rev-vdW-DF2 run on WMo3Se3Te5 [P3m1], neutral Se vacancy (site 3 of 3), cell size N_atoms = 36 finished: mean radial displacement of the defect's first coordination shell (positive outward) = 0.229 Å, largest displacement magnitude among host-lattice atoms = 0.376 Å
DFT (PBEsol) run on MoFe3 [P6_3/mmc], neutral Mo vacancy, cell size N_atoms = 24 finished: mean radial displacement of the defect's first coordination shell (positive outward) = -0.067 Å, largest displacement magnitude among host-lattice atoms = 0.092 Å
DFT (PBE) run on Mg4S2SeTe [P3m1], neutral antisite Te on the Se sublattice, cell size N_atoms = 32 finished: mean radial displacement of the defect's first coordination shell (positive outward) = 0.142 Å, largest displacement magnitude among host-lattice atoms = 0.164 Å
DFT (r2SCAN) run on HfTiO4 [P21212], neutral Hf vacancy, 24-atom cell finished: mean radial displacement of the defect's first coordination shell (positive outward) = 0.088 Å, largest displacement magnitude among host-lattice atoms = 0.214 Å
DFT (LDA) run on CoNi3Si8 [P4/mmm], neutral Co vacancy, cell size N_atoms = 48 finished: mean radial displacement of the defect's first coordination shell (positive outward) = -0.076 Å, largest displacement magnitude among host-lattice atoms = 0.080 Å
DFT (PBEsol) run on NiAsP [Pca21], neutral Ni vacancy, 24-atom cell finished: mean radial displacement of the defect's first coordination shell (positive outward) = -0.057 Å, largest displacement magnitude among host-lattice atoms = 0.153 Å
DFT (LDA) run on Ga4AlAs5 [Cm], neutral antisite Ga on the As sublattice (site 1 of 5), cell size N_atoms = 30 finished: mean radial displacement of the defect's first coordination shell (positive outward) = -0.015 Å, largest displacement magnitude among host-lattice atoms = 0.043 Å
DFT (PBE) run on CaGa2P2 [P6_3/mmc], neutral P vacancy, cell size N_atoms = 30 finished: mean radial displacement of the defect's first coordination shell (positive outward) = -0.244 Å, largest displacement magnitude among host-lattice atoms = 0.244 Å